1. orthorhombic Co₃NiSi₈ (space group No. 47), V(Si)⁰ (next to 4 Co), 24-atom cell, from the pure elements: PET-OMat-S (machine-learned potential) E_f 2.0 eV
2. orthorhombic Ga₃P₂As (space group No. 44), (100) slab, 7.8 Å film: PBEsol EA 4.2 eV
3. tetragonal Ca₄AlBi (space group No. 99): LAK (remark: doubtful) DOS within ~0.4 eV of E_F 0.596 states/eV per atom
4. rhombohedral Ge₅Si₉ (space group No. 160), As(Ge) (site 1 of 5), 1 in 15: r²SCAN (remark: doubtful: it includes the strain energy of another functional's geometry) ΔE_sub 0.7 eV
5. hexagonal Cu₁₂AlZnBi₂ (space group No. 187), Pb(Bi), 16.7% Pb: PBE DOS within ~0.4 eV of E_F 0.289 states/eV per atom
6. MnP-type molybdenum monoarsenide, (010) slab, 10.1 Å film: PBE DOS within ~0.2 eV of E_F 0.731 states/eV per atom
7. vacancy-ordered double perovskite cesium hafnium chloride, (111) slab, 11.9 Å film: PBEsol surface energy σ 0.1 J m-2
8. NiAs-type manganese antimonide (space group No. 194), (11-20) slab, 8.2 Å film: PBE magnetic moment 1.6 μB/atom